Simulation summary

At the HISS level, ordered PbSe0.5Te0.5 (space group P4/nmm) (+2.4% biaxial strain parallel to (001), zero out-of-plane strain) (remark: doubtful) shows a strain energy of 13.80 meV/atom.
At the DFT-r2SCAN level, α-silver gallium oxide (space group R-3m) (-2% isotropic strain within the (0001) plane) shows a strain energy of 10.52 meV/atom and an average of the two in-plane principal stresses (tension taken as positive) of -7.122 GPa.
At the DFT (LDA) level, ordered Mg0.5Cd0.25Zn0.25O (space group P-4m2) (+3% isotropic strain within the (001) plane) shows a strain energy of 3.800 meV/atom and an average of the two in-plane principal stresses (tension taken as positive) of 1.503 GPa.
According to DFT-PBEsol, scandium(III) sulfide (space group C2/m) (-2.25% [010] uniaxial strain, lateral dimensions fixed) has a strain energy of 4.601 meV/atom and a stress along the uniaxial loading direction (positive for tension) of -3.240 GPa.
At the PET-MAD-S 1.6 (machine-learned potential) level, MgZnO2 (space group R-3m) (+5.4% shear strain between [0001] and [11-20]) shows a strain energy of 6.560 meV/atom and a tangential stress of 4.054 GPa.
According to DFT-r2SCAN, silica (space group C2) (-2.4% biaxial strain parallel to (010), zero out-of-plane strain) has a strain energy of 4.383 meV/atom and an average of the two in-plane principal stresses (tension taken as positive) of -1.953 GPa.
At the DFT-r2SCAN level, wurtzite beryllium oxide (-0.75% [0001] uniaxial strain) shows a strain energy of 0.639 meV/atom and a stress along the uniaxial loading direction (positive for tension) of -3.542 GPa.
According to DFT-r2SCAN, AlScYN3 (space group P3m1) (+0.8% [1-100] uniaxial strain) has a strain energy of 0.562 meV/atom and a stress along the uniaxial loading direction (positive for tension) of 2.104 GPa.
According to MACE-MPA-0 (machine-learned potential), Mg7S2Se3Te2 (space group R3m) (-1% isotropic strain within the (0001) plane) has a strain energy of 1.467 meV/atom and an average of the two in-plane principal stresses (tension taken as positive) of -0.846 GPa.
At the DFT-PBEsol level, AlLiCs2Cl6 (space group Fm-3m) (+1.5% isotropic strain within the (111) plane) shows a strain energy of 1.854 meV/atom and an average of the two in-plane principal stresses (tension taken as positive) of 0.769 GPa.
According to rev-vdW-DF2, Ba3As2P4N8O6 (space group P-1) (+2.4% [001] uniaxial strain) has a strain energy of 3.784 meV/atom and a stress along the uniaxial loading direction (positive for tension) of 3.501 GPa.
According to PET-OMat-S+D3(BJ) (machine-learned potential), Sr4Sb2O (space group I4mm) (+1.2% isotropic strain within the (001) plane) has a strain energy of 2.346 meV/atom and an average of the two in-plane principal stresses (tension taken as positive) of 1.069 GPa.
At the PET-OMat-S (machine-learned potential) level, Cu2ZrSc3 (space group P4/mmm) (+1.2% isotropic strain within the (001) plane) shows a strain energy of 1.661 meV/atom and an average of the two in-plane principal stresses (tension taken as positive) of 1.136 GPa.
At the PET-MAD-S 1.6+D3(BJ) (machine-learned potential) level, two-layer pseudowollastonite (CaSiO3) (space group C2/c) (-1.2% uniaxial strain along [001]) shows a strain energy of 0.730 meV/atom and a stress along the uniaxial loading direction (positive for tension) of -1.433 GPa.
At the DFT-PBEsol level, ordered Sn0.125Ge0.125Si0.75 (space group Pm) (shear strain of +2.25% between the [100] and [001] directions) shows a strain energy of 1.395 meV/atom and a tangential stress of 0.908 GPa.
At the DFT-PBEsol level, Zn2CdBeS4 (space group R3m) (-1.5% isotropic strain within the (0001) plane) shows a strain energy of 3.753 meV/atom and an average of the two in-plane principal stresses (tension taken as positive) of -2.127 GPa.